DFT results

Ag5Li3 (space group P4/mmm), under an applied pressure of 6 GPa | WC | density of electronic states g(E) within roughly 0.2 eV on either side of the Fermi level: 0.325 states/eV per atom
CaMgIn2Al (space group I-4m2) | DFT-r2SCAN | density of electronic states g(E) within roughly 0.2 eV on either side of the Fermi level: 0.215 states/eV per atom
Mo2Cr3C2 (space group C2/m), uniaxial [100] strain of +2.4% | AM05 (remark: doubtful: the average over energy may be far from the value at the Fermi level itself, and can even change the other way) | density of electronic states g(E) within roughly 0.2 eV on either side of the Fermi level: 0.682 states/eV per atom
Fe4Pd4Ni (space group I4/mmm) | optB86b-vdW | density of electronic states g(E) within roughly 0.2 eV on either side of the Fermi level: 0.986 states/eV per atom | spin polarization around the Fermi energy: -68.85 % | maximum local spin moment: 2.811 Bohr magnetons
Nb2V3Fe (space group R-3m), ε_biax = +1.6% in the (0001) plane | AM05 | density of electronic states g(E) within roughly 0.2 eV on either side of the Fermi level: 0.957 states/eV per atom
MgScIr4 (space group F-43m) | OFR2 | density of electronic states g(E) within roughly 0.2 eV on either side of the Fermi level: 0.873 states/eV per atom
Zr6RuTeSe (space group P-6) | vdW-DF-cx | density of electronic states g(E) within roughly 0.2 eV on either side of the Fermi level: 0.812 states/eV per atom
CrPt5 (space group P4/mmm) | vdW-DF2 | density of electronic states g(E) within roughly 0.2 eV on either side of the Fermi level: 1.497 states/eV per atom | spin polarization around the Fermi energy: 9.76 % | maximum local spin moment: 0.996 Bohr magnetons